Simulation summary

HSE06 gives S replacing O (S(O)) (site 2 of 4) in Sc2ZnO4 (space group R3m, No. 160) (1 of 16 replaced) (remark: doubtful: it includes the strain energy of another functional's geometry) a substitution energy of 3.6 eV.
PET-OMat-S (machine-learned potential) predicts that Ni replacing Mn (Ni(Mn)) (next to 2 Ir and 10 Mn) in Mn5Ir (space group P-62m, No. 189) (1 of 30 replaced) has a substitution energy of 0.1 eV.
PBEsol predicts that Pb replacing Mg (Pb(Mg)) in wolframite-type MgMoO4 (space group P2/c, No. 13) (1 of 4 replaced) has a substitution energy of 4.2 eV.
PBEsol gives Se replacing O (Se(O)) (3-fold site) in BaSi4O9 (space group P-6c2, No. 188) (1 of 18 replaced) a substitution energy of 4.8 eV.
PBEsol gives Cd substituting for Al in MoCuAl4 (space group I4/mmm) (1 in 16) a substitution energy of 0.8 eV.
HSE06 predicts that Al replacing In (Al(In)) in zincblende InSb (1 of 16 replaced) (remark: doubtful: it includes the strain energy of another functional's geometry) has a substitution energy of -0.1 eV.
PET-OMat-S (machine-learned potential) gives Sn replacing Si (Sn(Si)) in CdZn3Si2O8 (space group Imm2, No. 44) (1 of 4 replaced) a substitution energy of 2.8 eV.
HSE06+D3(BJ) predicts that O replacing S (O(S)) in InSbS (space group C2/m, No. 12) (1 of 12 replaced) (remark: doubtful: it includes the strain energy of another functional's geometry) has a substitution energy of -0.6 eV.
PET-MAD-S 1.6 (machine-learned potential) predicts that As substituting for Bi in Sc4BiS2 (space group P21/m) (1 in 4) has a substitution energy of -1.1 eV.
PBEsol predicts that Zr replacing Ti (Zr(Ti)) (site 3 of 4) in HfTi4C2N3 (space group R3m, No. 160) (1 of 16 replaced) has a substitution energy of 0.3 eV.
HSE06 gives Pd replacing Ni (Pd(Ni)) in Ni2GaSi (space group P4/mmm, No. 123) (1 of 16 replaced) a substitution energy of 0.1 eV.
SevenNet-0 (machine-learned potential) gives Si replacing C (Si(C)) in Nb2C (space group P-3m1, No. 164) (1 of 9 replaced) a substitution energy of 2.7 eV.